{"compound": "amorphous Al2O3 surface at a coverage of 7.2 OH per nm²", "system": "surface Al atom (bonded to 5 O, and to O of the adsorbate; 2.0 Å below the adsorbate-free surface's top heavy atom) beside intact adsorbed hexafluoroacetylacetone (enol), coverage = 0.90/nm2", "method": "r2SCAN ΔSCF on r2SCAN+rVV10 geometries", "remark": "its lab check passed, but had no case like this; one small patch, and a learned potential made the glass; the surface is metastable, as it has a lower form; its calibration, in a metal, may not carry over", "core-level Al 2p3/2 binding energy (from the vacuum level of the adsorbate-free surface, calibrated to one measured line) [eV]": 79.95}